Simulation summary

r²SCAN run on CaPd8PtSr2 [R-3m] finished: C_abs/V of a small sphere in water (400–700 nm) = 20 μm²/μm³, C_abs/V of a small sphere in water (700–1350 nm) = 5.0 μm²/μm³
r²SCAN run on PdTiZr2 [P4/mmm] finished: C_abs/V of a small sphere in water (400–700 nm) = 17 μm²/μm³, C_abs/V of a small sphere in water (700–1350 nm) = 4.1 μm²/μm³
r²SCAN run on S2ScY [R-3m] finished: C_abs/V of a small sphere in water (400–700 nm) = 63 μm²/μm³, C_abs/V of a small sphere in water (700–1350 nm) = 3.0 μm²/μm³
r2SCAN+rVV10 run on ordered Sc2BiSb0.5As0.5 [P2/m] finished: C_abs/V of a small sphere in water (400–700 nm) = 11 μm²/μm³, C_abs/V of a small sphere in water (700–1350 nm) = 4.9 μm²/μm³
r²SCAN run on V [Pm-3n] finished: C_abs/V of a small sphere in water (400–700 nm) = 11 μm²/μm³, C_abs/V of a small sphere in water (700–1350 nm) = 3.4 μm²/μm³
r²SCAN run on As3Ba2GePt4 [P-4m2] finished: C_abs/V of a small sphere in water (400–700 nm) = 23 μm²/μm³, C_abs/V of a small sphere in water (700–1350 nm) = 8.0 μm²/μm³
r²SCAN run on Cu5Pd2Rh [I4/mmm] finished: C_abs/V of a small sphere in water (400–700 nm) = 17 μm²/μm³, C_abs/V of a small sphere in water (700–1350 nm) = 4.3 μm²/μm³
r²SCAN run on AuBaZn2 [R3m] finished: C_abs/V of a small sphere in water (400–700 nm) = 32 μm²/μm³, C_abs/V of a small sphere in water (700–1350 nm) = 6.5 μm²/μm³
r²SCAN run on N3Y4 [I4/mmm] finished: C_abs/V of a small sphere in water (400–700 nm) = 16 μm²/μm³, C_abs/V of a small sphere in water (700–1350 nm) = 17 μm²/μm³
r²SCAN run on Ba2Ag2In [C2/m] finished: C_abs/V of a small sphere in water (400–700 nm) = 29 μm²/μm³, C_abs/V of a small sphere in water (700–1350 nm) = 6.3 μm²/μm³
r²SCAN run on La5Pt2Ru2 [Cmce] finished: C_abs/V of a small sphere in water (400–700 nm) = 14 μm²/μm³, C_abs/V of a small sphere in water (700–1350 nm) = 3.8 μm²/μm³
r²SCAN run on GaMg5Pd6 [Immm] finished: C_abs/V of a small sphere in water (400–700 nm) = 35 μm²/μm³, C_abs/V of a small sphere in water (700–1350 nm) = 2.6 μm²/μm³